Computed values

HISS run on quartz (silica) [P3_221], C–Cu defect pair (C_O–Cu_i), net spin moment: 1 μB for charge -2, 0 μB for charge -3, metastable defect configuration for charge -2 (remark: one charge is never the lowest (negative U); an unsure charge correction; such values missed their lab check) finished: spectral width of the emission at T = 0 K (e⁻ capture, initial q = -2) = 0.69 eV, spectral width of the emission at T = 0 K (h⁺ capture, initial q = -3) = 0.68 eV
rev-vdW-DF2 run on a bilayer of GaSe-type In2SeTe (Se-In-In-Te from the bottom) in AbbA BccB stacking, sites lettered from the bottom, anions in capitals (remark: not checked against measurements) finished: vacuum-aligned VBM (upper-side vacuum) = -5.277 eV, conduction band minimum relative to the top vacuum level = -4.565 eV
LAK on r2SCAN geometries run on amorphous In-Ga mixed oxide with a molar In-to-Ga ratio of 1:5, Ga atom (with a share of the trapped electrons; neighbours O at 1.89, 1.89 and 1.91 Å; nearest metal In at 2.58 Å; 3.81 Å from the defect) at an O vacancy holding one H (charge -1; as H on metal; the missing O was bonded to 3 Ga; nearest metals Ga at 1.7 Å, Ga at 1.8 Å, Ga at 2.2 Å, In at 3.2 Å and Ga at 3.4 Å) (remark: such values missed their lab check; a learned potential made the glass; metals trap two of the electrons, and in HSE06 such forms are almost never as stable as charge +1) finished: ⁷¹Ga NMR quadrupolar coupling parameter C_Q = -21.4 MHz, electric-field-gradient (EFG) asymmetry η = 0.22
r2SCAN+rVV10 run on short-circuited TaN(111)/Hf0.5Zr0.5O2(001)/TaN(111) capacitor with a polar Pca2_1 film and Ta-terminated electrodes, 8 cation planes thick, ordered alloy, rock-salt TaN strained to fit the film, abrupt single-domain model, polarization counted from cubic fluorite, with 1/2 O removed and 1/2 F added for each outermost cation at its top interface, polarized toward the top interface (remark: not checked against measurements; an electrode reconstructed; an electrode reconstructed in the reference capacitor; includes any change in the interface's reconstruction) finished: energy change from the stoichiometric interface (relative to O2 and F2 at 0 K, uncorrected) = 0.16 eV per O replaced
r2SCAN with a full core hole run on amorphous In-Zn oxide (In:Zn = 5:1), O atom (neighbours Zn at 2.01 Å (which has 4 O), In at 2.09 Å (6 O), In at 2.13 Å (6 O), In at 2.35 Å (6 O)), defect-free, quenched sample 1, 1 eV broadening, energy scale calibrated to ZnO's measured peak (remark: not checked against measurements; a learned potential made the glass) finished: maximum cross-section σ_max of the 1st of 2 O K-edge absorption peaks = 0.99 Mb, O K-edge XAS intensity at the top of peak 2 of 2 (as a cross section) = 0.90 Mb
DFT (PBEsol) run on isolated Ni adatom on Ir(111) under 1.5% biaxial compressive strain (remark: the same calculation in r2SCAN+rVV10 missed its lab check on metal adatoms) finished: adatom binding energy relative to the free atom (negative = bound) = -4.592 eV
DFT (r2SCAN) run on amorphous Ga-Zn oxide (Ga:Zn = 1:5), O atom (bonded to 4 Zn; 3.01 Å from the defect) at interstitial H (charge -1; as H on metal; nearest metals Zn at 1.6 Å, Zn at 1.7 Å, Zn at 3.1 Å, Zn at 3.5 Å and Ga at 3.5 Å) (remark: such values missed their lab check; a learned potential made the glass; usually not the lowest form at this charge; includes a lasting rearrangement of the glass) finished: ¹⁷O quadrupole coupling C_Q (eQV_zz/h) = 2.27 MHz, electric-field-gradient (EFG) asymmetry η = 0.76
harmonic transition-state theory on rev-vdW-DF2 run on conversion of adsorbed N2H4 and adsorbed bromine into adsorbed NH2NH and adsorbed HBr on Hf/N-terminated HfN(100) (remark: this method missed its lab check on barriers; freeing the products takes more than this barrier; the path's real top is probably higher; probably too high; only an estimate, as no saddle converged; a reactant or product has no intact minimum) finished: base-10 logarithm of the per-site forward rate constant in s⁻¹ at 200 °C and unit coverages = -1.5, base-10 logarithm of the per-site forward rate constant in s⁻¹ at 300 °C and unit coverages = 1.3, base-10 logarithm of the per-site forward rate constant in s⁻¹ at 400 °C and unit coverages = 3.3
optB88-vdW//rev-vdW-DF2 run on AlCl3 adsorbed on Al/Rh-terminated RhAl(110) precovered with 15.8 Rh per nm², 1.01 nm² cell (remark: the same calculation in rev-vdW-DF2 missed its lab check on clean surfaces; an adsorbed state may be short-lived) finished: adsorption energy, with more negative values meaning stronger binding = -2.38 eV
rev-vdW-DF2 run on solid Cd(C17H29)2 (C17H29 has SMILES CC(C)(C)c1cc(C(C)(C)C)[c-](C(C)(C)C)c1), molecular solid crystallizing in P21/c, primitive cell containing 2 formula units (remark: this method missed its lab check on differences between like compounds; this functional's sublimation energies depend on the pseudopotentials) finished: vibrationless sublimation energy Δ_subE at 0 K = 162.1 kJ/mol, ΔH_sub(298 K) estimated as ΔE_static − 2RT = 157.1 kJ/mol, intermolecular cohesive energy (molecules fixed in their crystal conformation) = 166.9 kJ/mol, negative of the monomer deformation energy in the crystal (−E_def) = -4.9 kJ/mol
r2SCAN+rVV10 run on W(NtBu)2(NMe2)2 adsorbed on fluorinated wurtzite ZnO(10-10), with 11.9 F per nm², molecular adsorbate, areal density 0.50 nm⁻² (remark: the surface is metastable, as it has a lower form; a bond of the surface opens) finished: net charge of the adsorbed species by Bader partitioning = 0.39 e, vacuum level shift upon adsorption = -1.72 eV
ωB97M-V//ωB97X-D3(BJ) run on gas-phase addition MoO2Br2 + SiCl(CH3)3 → MoO(Si(CH3)3(O))Br2Cl (remark: not checked against measurements) finished: enthalpy of the singlet transition state relative to the separated reactants at 298 K = 87.8 kJ/mol
transition-state theory on RPBE run on single Ag adatom at a close-packed step of fcc Co(100) (remark: the same calculation in r2SCAN+rVV10 missed its lab check on barriers) finished: hop frequency per pathway on the terrace at 25 °C = 8.9e+07 s⁻¹, hop frequency per pathway on the terrace at 100 °C = 6.4e+08 s⁻¹, hop frequency per pathway on the terrace at 250 °C = 6.1e+09 s⁻¹, hop frequency per pathway on the terrace at 400 °C = 2.1e+10 s⁻¹
ωB97M-V//ωB97X-D3(BJ) run on the gas-phase dissociative ionization e⁻ + Co(NH2)(cod) → Co(cod)⁺ + NH2 + 2 e⁻, cod: 1,5-cyclooctadiene (remark: not checked against measurements) finished: reaction threshold energy from thermochemistry at 0 K = 8.46 eV
ωB97M-V//ωB97X-D3(BJ) run on reaction of SiBr3Cl with HCl to form SiBr2Cl2 and HBr in the gas phase (remark: this method missed its lab check on activation energies) finished: enthalpy of the singlet transition state relative to the separated reactants at 298 K = 163.2 kJ/mol
DFT (PBEsol) run on bare α-Al2O3(0001), band of the symmetric C-H stretch of CH3 bonded to Si (2 modes per cell) at the reacting site after the step SiMe3Cl → SiMe3* + Cl*, 1.4 nm² cell (remark: such values missed their lab check in r2SCAN+rVV10; other bonds also changed, which the equation doesn't show; the product may have lower forms) finished: intensity-weighted band center in the harmonic approximation = 2946 cm⁻¹
harmonic transition-state theory on r2SCAN+rVV10//rev-vdW-DF2 run on reaction Zr(CH3)Cp2* → Zr(CH3)(Cp)* + (Cp)* on Al-terminated D023-ZrAl3(110) (remark: the same calculation in rev-vdW-DF2 missed its lab check on barriers; the barrier may be far too high, as the path may not begin at the reactant's lowest pose) finished: log10 of the forward rate coefficient in s⁻¹ at 200 °C = 5.0, log10 of the forward rate coefficient in s⁻¹ at 300 °C = 6.4, log10 of the forward rate coefficient in s⁻¹ at 400 °C = 7.5, log10 of the reverse rate coefficient in s⁻¹ per surface site at 300 °C, for unit coverages of the reacting species = 1.8
ωB97M-V//ωB97X-D3(BJ) run on pre-reactive complex for the protonolysis reaction Mo(CH3O)Cl4 + CH3OH → Mo(CH3O)2Cl3 + HCl in the gas phase, S = 1/2 (remark: not checked against measurements) finished: enthalpy change from the free reactants at 298 K = -84.6 kJ/mol
HSE06 ΔSCF on r2SCAN geometries run on zinc-blende GaP [F-43m], Mg on Ga's site next to a vacancy of P, charge -2, atom: P with 3 Ga at 2.32 to 2.34 Å and 1 Mg at 2.52 Å, 2.5 Å from the defect (remark: such values missed their lab check, which had only other elements; one k-point can split like atoms by about 0.3 eV) finished: ΔE_B(P 2p) relative to the perfect crystal = -1.08 eV
r2SCAN ΔSCF on r2SCAN+rVV10 geometries run on clean NiSi(010) (Pnma setting, b the shortest axis), C atom (bonded to 3 H and N; C-N 1.48 Å; one of 2 alike) of intact adsorbed Ta(NMe2)5, areal coverage of 0.44 per square nanometer (remark: its lab check passed, but had no case like this; the thin slab distorts; the surface is metastable, as it has a lower form; at best metastable, as a reacted form is lower) finished: BE(C 1s) relative to the Fermi edge with single-line experimental calibration = 285.60 eV
rev-vdW-DF2 run on hydroxylated monoclinic HfO2(-111), with 2.3 terminal OH and 2.3 bridging OH per nm², band of the bend of CH bonded to two C and Ru (mixed with the C-C stretch of CH bonded to two C and Ru; the 3rd highest in wavenumber of 4 such; 3 modes per cell) at the reacting site after the step O-H* + Ru(EtCp)(dmpd) → O-Ru(EtCp)* + Hdmpd (dmpd = 2,4-dimethylpentadienyl), 1.3 nm² cell (remark: such values missed their lab check in r2SCAN+rVV10; the product may have lower forms) finished: intensity-weighted band center in the harmonic approximation = 1006 cm⁻¹
RPBE run on manganese incorporated on the aluminum sublattice at the Σ5 (210) symmetric tilt grain boundary about [001] in CsCl-type NiAl, 1.36 solutes per nm² of boundary (remark: not checked against measurements) finished: ΔE_seg, most stable site, referenced to the like site in bulk NiAl (negative for binding) = -0.30 eV
rev-vdW-DF2 run on reaction Rh(cyclo[CH2CHCHCHCHCH])(EtCp)* → Rh(EtCp)* + cyclo[CH2CHCHCHCHCH]* on Rh(100) (remark: the barrier may be far too high, as the path may not begin at the reactant's lowest pose) finished: breaking Rh-C bond distance at the TS = 3.11 Å, transition-state imaginary-mode wavenumber with immobile slab atoms, sign dropped = 70 cm⁻¹, Bader charge on the adsorbate in the transition state (net) = -0.39 e, zero-point energy correction to the forward activation energy = 0.01 eV
r2SCAN+rVV10//rev-vdW-DF2 run on SiH4 adsorbed on Ni-terminated δ-Ni2Si(100) (axes b < a < c) precovered with 2.9 PF3 per nm², simulation cell of 1.05 nm² in the surface plane (remark: the same calculation in rev-vdW-DF2 missed its lab check on clean surfaces) finished: adsorption energy, with more negative values meaning stronger binding = -1.93 eV, change in adsorbate binding energy from the clean surface (positive = weakened, negative = strengthened) = 0.08 eV
PBE0-D3(BJ)//ωB97X-D3(BJ) run on the gas-phase dissociation SeMe(tBu) → Se(tBu) + CH3 (remark: not checked against measurements) finished: dissociation energy at 0 K = 2.63 eV
r2SCAN with a full core hole run on amorphous In-Ga-Zn oxide (In:Ga:Zn = 4:2:3), O atom (neighbours Ga at 1.90 Å (which has 4 O), Zn at 2.06 Å (4 O), In at 2.10 Å (4 O), In at 2.29 Å (5 O); 2.2 Å from the defect) at an O vacancy (charge +2; the missing O was bonded to 2 In, 1 Ga and 1 Zn; nearest metals In at 2.1 Å, Zn at 2.3 Å, Ga at 2.5 Å, In at 2.7 Å and In at 3.4 Å) (remark: such values missed their lab check; a learned potential made the glass) finished: defect-induced shift of the same atom's O K-edge onset = 0.25 eV, centre-of-gravity shift of the O K-edge absorption spectrum with respect to the same atom in the defect-free cell = 0.01 eV
DFT (r2SCAN) run on amorphous indium gallium zinc oxide with an atomic ratio of In:Ga:Zn = 2:3:1, In atom (bonded to 6 O; 3.52 Å from the defect) at interstitial H (charge -1; as H on metal; nearest metals In at 1.8 Å, Zn at 1.9 Å, Ga at 2.3 Å, In at 2.6 Å and In at 3.5 Å) (remark: not checked against measurements; a learned potential made the glass; usually not the lowest form at this charge; includes a lasting rearrangement of the glass; without the cell's charged background, about 0.2 eV higher per unit of positive charge; with the core hole its sign may differ) finished: initial-state In 1s core-level binding energy shift relative to the In average in the defect-free film = -0.28 eV, initial-state contribution to the In 1s binding energy shift, referenced to the same atom with no defect present = -0.07 eV
PBEsol on r2SCAN+rVV10 geometries run on rutile TiO2 supercell (16 formula units) with 1 Y and 1 V substituting for Ti atoms, lowest-energy arrangement identified, zero stress, space group P1, ideal rutile cell setting with a ≤ b (remark: this method missed its lab check; the rutile cell can't hold a distortion that may lower it) finished: ε_∞,aa = 6.99, electronic dielectric constant ε_∞ along b = 6.99, ε_∞ (E ∥ c) = 8.25
DFT (r2SCAN) run on cobalt aluminide [Pm-3m], relaxed [111] tensile loading at a fixed hydrostatic pressure of 4 GPa, with the pressurized crystal as the stress and strain reference (remark: run without spin, though a magnetic state lies lower at the highest stress) finished: volume change at 30% tensile strain = 16.1 %, volume change at 32.5% tensile strain = 17.1 %
rev-vdW-DF2 run on bare Ag(111) surface, ordered monolayer of the carboxylic acid C7H5F9O2 (R-COOH → RCOO* + ½ H2, R = 1H,1H,2H,2H-perfluorohexyl), 1-molecule cell, 3.47 molecules/nm² (remark: this kind of calculation missed its lab check; such tilts were far too large) finished: polar angle of the tail axis measured from the substrate normal = 40 °
DFT (r2SCAN) run on TiC [Fm-3m], dissolved Hf, rich limits set by the pure elements or spontaneous vacancies, ignoring other compounds (remark: this method missed its lab check; this route is in doubt) finished: equilibrium activation energy for diffusion by the Ti vacancy mechanism, relative to its most stable site (Ti-rich limit) = 10.93 eV, activation energy for Ti-vacancy-mediated diffusion at equilibrium under C-rich conditions, referenced to the most stable site = 10.13 eV
ωB97M-V//ωB97X-D3(BJ) run on gas-phase protolysis Ti(CH3)2Cp2 + HI → Ti(CH3)2CpI + CpH (remark: this method missed its lab check on activation energies) finished: relative enthalpy ΔH of the singlet TS in step 1 of 2 at 298 K (separated reactants as zero) = 100.7 kJ/mol